Computed values

Formula, Symmetry, System, Method, Remark, Result
gas-phase reaction RuHF₄ + H₂ → RuH₂F₃ + HF, -, -, ωB97M-V//ωB97X-D3(BJ), this method missed its lab check on activation energies; spin-contaminated, "activation enthalpy at 298 K (from separated reactants, doublet path) 182.7 kJ/mol"
a-In–Ga–Zn–O with cation ratio In:Ga:Zn = 1:3:2, -, "Ga atom (bonded to 4 O; to 5 O without the defect; 3.25 Å from the defect) at an O vacancy holding one H (charge +1; as H on metal; the missing O was bonded to 2 In, 1 Ga and 1 Zn; nearest metals In at 2.0 Å, Zn at 2.1 Å, In at 2.4 Å, Ga at 3.0 Å and Ga at 3.3 Å)", LAK on r²SCAN geometries, such values missed their lab check; a learned potential made the glass, quadrupole coupling C_Q of ⁷¹Ga 11.7 MHz
oxygen vacancy (V_O) in the vicinity of the SiO₂/GaN(1-100) interface, -, "at a depth of 3.9 Å in amorphous SiO₂ from interface 1, 2-fold coordinated by Si", HSE06, one site in one model; a metastable level; this method missed its lab check; includes rebonding, vertical level above valence band of GaN (charge +1 to 0) 2.36 eV; relaxation energy after the vertical transition (charge +1 to 0) 2.00 eV; mass-weighted displacement ΔQ between the charge states (+1/0) 4.6 amu^½ Å
MoC, P-6m2, "Ir migration by the vacancy mechanism, on C's site, paired with a vacancy of C", RPBE on r²SCAN geometries, not checked against measurements; an upper bound; activation energies built on it missed their lab check, migration barrier (within the (001) plane) 2.95 eV; upper bound on the migration barrier (in all three dimensions) 4.16 eV; top of the highest hop in which the guest moves (above the lowest guest-vacancy pair) 1.41 eV
m-ZrO₂, -, "nitrogen at the oxygen position, O site with 3 Zr ligands, mean bond length 2.09 Å, net spin moment 1 μB when the charge is +2 and 0 μB when it is +1, metastable geometry at charge +2", DD-r²SCAN, one charge is never the lowest (negative U); such values missed their lab check, emission width at 0 K (electron capture at charge +2) 0.62 eV
rutile cell of 16 TiO₂ formula units with 1 Ti replaced with Dy and 1 H inserted interstitially, -, "most stable configuration found, cell and ions fully relaxed, P1 symmetry, ideal rutile axes (a ≤ b)", PBEsol on r²SCAN+rVV10 geometries, this method missed its lab check; the rutile cell can't hold a distortion that may lower it, optical permittivity along a 6.86; optical permittivity along b 6.87; optical permittivity along c 8.06
6-layer stack of BN in Ab Ca Bc Ca Ab Bc stacking, -, "anion positions in capital letters, lowest atomic plane first", LDA, not checked against measurements, valence band maximum relative to the vacuum above -5.739 eV; conduction band minimum relative to the vacuum above -1.805 eV
bare Al(111), -, "ordered monolayer of the phosphonic acid C18H39O3P (R-PO(OH)2 → RPO3H* + ½ H2, R = octadecyl)", r²SCAN+rVV10 on rev-vdW-DF2 geometries, "not checked against measurements; a thicker slab binds a little more weakly; a small difference, which magnifies errors", "reaction energy per added molecule (on going from 3.63 to 4.15 per nm², negative if favourable) -3.5 eV; reaction energy per added molecule (on going from 4.15 to 4.84 per nm², negative if favourable) -4.1 eV"
monoclinic HfO₂, P2₁/c, "defect pair of nitrogen at the oxygen position and titanium at the hafnium position, charge 0, spin 1/2, on the O site with 3 Hf at a mean 2.08 Å, about C1 symmetry, nucleus: O with 1 Ti at 1.87 Å and 2 Hf at 2.12 to 2.19 Å, 2.65 Å from the atom with the most spin", PBEsol on HSE06 geometries, this charge is never the stable one, isotropic ¹⁷O hyperfine coupling a -10.4 MHz; axial ¹⁷O hyperfine coupling b (A∥ = a + 2b) -12.1 MHz; quadrupole coupling eQVzz/h of ¹⁷O -1.20 MHz; net spin on the atom (in its Voronoi cell) 0.078 electrons
Ge(111) surface with each topmost Ge atom bonded to one H atom, -, "etch step (*Ge)GeF3 + H2O(g) → *GeH + GeF3(OH)(g) (H2O breaking the last Ge-Ge back bond; once the site has reacted with 2 HF), simulation box with 1.25 nm² in-plane area", rev-vdW-DF2//r²SCAN+rVV10, not checked against measurements, adsorption energy before reaction (negative if bound) -0.30 eV
gaseous ZrF2(NMe2), -, name: (dimethylamido)difluorozirconium, binary-encounter-Bethe (BEB) theory on G0W0 levels//ωB97X-D3(BJ), not checked against measurements, "electron-impact ionization rate coefficient (Maxwellian electrons, kT = 2 eV) 8e-16 m³/s; electron-impact ionization rate coefficient (Maxwellian electrons, kT = 3 eV) 4.3e-15 m³/s; electron-impact ionization rate coefficient (Maxwellian electrons, kT = 5 eV) 2.2e-14 m³/s; electron-impact ionization rate coefficient (Maxwellian electrons, kT = 10 eV) 1e-13 m³/s"
pristine (100) face of MgO, -, "ordered monolayer of the carboxylic acid C9H18O2 (R-COOH → RCOO* + H*, R = octyl, H* on a surface anion), 2-molecule cell, 4.55 molecules/nm²", rev-vdW-DF2, this kind of calculation missed its lab check, "monolayer thickness (from the uncoated surface's top atom to the molecules', not counting H) 11.1 Å"
reaction Rh(hfac)(CO)2* → Rh(hfac)(CO)* + CO* on Rh(111) precovered with 2.5 CH3 per nm², -, "1.57 nm² cell, hfac: hexafluoroacetylacetonate", rev-vdW-DF2, the search may have missed a lower arrangement of the layer, Rh-C distance in the transition state (breaking bond) 2.91 Å; magnitude of the transition state's imaginary frequency (rigid slab) 167 cm-1; net Bader charge on the adsorbate in the transition state -0.96 e; zero-point correction to the forward barrier -0.03 eV
a-In–Ga–Zn–O with cation ratio In:Ga:Zn = 1:4:1, -, "Ga atom (bonded to 5 O; 3.46 Å from the defect) at an O vacancy (charge 0; the missing O was bonded to 3 Ga; nearest metals Ga at 1.5 Å, Ga at 1.6 Å, Ga at 2.6 Å, Ga at 3.5 Å and Zn at 3.5 Å)", r2SCAN, such values missed their lab check; a learned potential made the glass, quadrupole coupling C_Q of ⁷¹Ga -15.4 MHz; field-gradient asymmetry η 0.81
glassy Y₂O₃, -, one Ar atom, r²SCAN on r²SCAN+rVV10 geometries, not checked against measurements; a learned potential made the glass, "solution energy at the lowest site (from the free gas, negative if bound, median over 5 cells) 1.37 eV"
amorphous In-Ga oxide (In:Ga = 1:2), -, "Ga atom (bonded to 5 O; 2.67 Å from the defect) at interstitial H (charge -1; as a hydroxyl; nearest metals Ga at 2.4 Å, In at 2.6 Å, Ga at 2.7 Å, Ga at 2.8 Å and Ga at 3.1 Å)", r2SCAN, "such values missed their lab check; a learned potential made the glass; metals trap two of the electrons, and in HSE06 such forms are almost never as stable as charge +1; includes a lasting rearrangement of the glass", quadrupole coupling C_Q of ⁷¹Ga 20.2 MHz; field-gradient asymmetry η 0.34